Computed values

## initially bare Cu(110), after adsorbing 5.6 N per nm², 0.72 nm² cell
r2SCAN+rVV10 results
remark: a rebuilt layer, which a real surface needn't reach; from a provisional projection
mean N-Cu ICOHP (added N bonded to 4 Cu): -3.30 eV
mean N-Cu bond order ICOBI (added N bonded to 4 Cu): 0.42